Simulation summary

HSE06 predicts that interstitial O atom in the vicinity of the a-HfO2/a-In2O3 interface (2.9 Å into amorphous In2O3 from interface 2, bonded to 1 Hf + 2 In at charge +1 and to 4 In at charge -2) (remark: one site in one model; the glass itself may hold the carrier; the defect moves or rebonds away from this site; a charge may be bound only by the small cell; this method missed its lab check; includes rebonding) has a vertical level above valence band of amorphous In2O3 (charge +1 to 0) of 2.60 eV, a relaxation energy after the vertical transition (charge +1 to 0) of 1.52 eV, a vertical level above valence band of amorphous In2O3 (charge 0 to +1) of 0.18 eV, a relaxation energy after the vertical transition (charge 0 to +1) of 0.90 eV and a mass-weighted displacement ΔQ between the charge states (+1/0) of 4.4 amu^½ Å.